First-principles data

C$_{18}$H$_{14}$CuN$_{8}$O$_{8}$S$_{2}$ [P$\bar{1}$, No. 2] was studied in r2SCAN+rVV10, where its electric field gradient V$_{zz}$ at Cu equals -9.26 ×10²¹ V/m², its asymmetry parameter of the electric field gradient at Cu equals 0.39, its magnitude of the Cu quadrupole coupling constant equals 49.3 MHz, its highest nuclear quadrupole resonance frequency of copper equals 25.3 MHz, its electric field gradient V$_{zz}$ at S equals 18.4 ×10²¹ V/m² and its asymmetry parameter of the electric field gradient at S equals 0.71.

Within r2SCAN+rVV10, Li2Cu2Br5 [P-1] is found to have a magnetization M of 0.0 μ_B/atom.